{"compound": "ZrSe5", "space_group": "Cmcm", "system": "uniaxial strain ε = -1.6% along [001]", "method": "rVV10", "remark": "doubtful", "lowest optical phonon at the zone centre (negative if imaginary) [cm⁻¹]": -34.01}
{"compound": "FeNbO4", "space_group": "F222", "method": "PBEsol", "net moment [μB/atom]": 0.00}
{"compound": "Cu5W", "space_group": "R32", "method": "TASK", "remark": "doubtful: the cells may be in different spin or electronic states, so their differences needn't come from the stated change", "density of states within about 0.2 eV of the Fermi level [states/eV per atom]": 0.388}
{"compound": "Zn4AsPN6", "space_group": "Cm", "method": "r2SCAN", "mean electron mass [m_e]": 0.26}